Simulation summary

gaseous TeCl(NMe2), name: chloro(dimethylamido)tellurium
functional: ωB97M-V//ωB97X-D3(BJ)
remark: not checked against measurements
IP_vert: 8.34 eV
adiabatic ionization potential: 7.88 eV
vertical electron affinity EA_v: 0.21 eV
EA_ad: 1.51 eV

gaseous GeHFCl2, name: dichlorofluorogermane
functional: r2SCAN-D4//ωB97X-D3(BJ)
remark: this method's mean absolute error is over its lab check's limit
IP_vert: 11.64 eV

gaseous ReMe, name: methylrhenium
functional: B2GP-PLYP-D3(BJ)//ωB97X-D3(BJ)
IP_vert: 7.15 eV

gaseous VS, name: vanadium monosulfide
functional: PBE0-D3(BJ)//ωB97X-D3(BJ)
remark: not checked against measurements
IP_vert: 7.70 eV
adiabatic ionization potential: 7.69 eV
vertical electron affinity EA_v: 1.13 eV

gaseous Ru(CO)4(PH3), name: tetracarbonyl(phosphine)ruthenium
functional: B2GP-PLYP-D3(BJ)//ωB97X-D3(BJ)
remark: not checked against measurements
IP_vert: 8.17 eV
adiabatic ionization potential: 7.32 eV

gaseous YH(OMe)2, name: hydridodimethoxoyttrium
functional: PBE0-D3(BJ)//ωB97X-D3(BJ)
remark: not checked against measurements
IP_vert: 8.59 eV
adiabatic ionization energy (rearranged cation): 7.22 eV
vertical electron affinity EA_v: 0.38 eV
EA_ad: 0.61 eV
vertical photodetachment energy of the anion: 0.74 eV

gaseous RuF, name: ruthenium monofluoride
functional: ωB97M-V//ωB97X-D3(BJ)
remark: not checked against measurements; includes a large, rough spin-orbit shift
IP_vert: 8.41 eV
adiabatic ionization potential: 8.32 eV

gaseous PEt3, name: triethylphosphine
functional: B2GP-PLYP-D3(BJ)//ωB97X-D3(BJ)
IP_vert: 8.19 eV

gaseous TeF4, name: tellurium tetrafluoride
functional: r2SCAN-D4//ωB97X-D3(BJ)
remark: not checked against measurements
IP_vert: 12.35 eV
adiabatic ionization potential: 11.94 eV
vertical electron affinity EA_v: 0.85 eV
vertical photodetachment energy of the anion: 3.98 eV

gaseous Ga(Me-amd), name: (N,N'-dimethylacetamidinato)gallium
functional: r2SCAN-D4//ωB97X-D3(BJ)
remark: not checked against measurements
IP_vert: 7.34 eV
adiabatic ionization potential: 7.15 eV

gaseous SbF2Br, name: bromodifluoroantimony
functional: ωB97M-V//ωB97X-D3(BJ)
remark: not checked against measurements
IP_vert: 11.01 eV
adiabatic ionization potential: 10.57 eV
vertical electron affinity EA_v: 0.28 eV
EA_ad: 1.57 eV
vertical photodetachment energy of the anion: 3.40 eV

gaseous BCl3(PMe3), name: trichloro(trimethylphosphine)boron
functional: r2SCAN-D4//ωB97X-D3(BJ)
remark: not checked against measurements
IP_vert: 9.20 eV
adiabatic IP (cation fragments into a weakly bound complex): 8.57 eV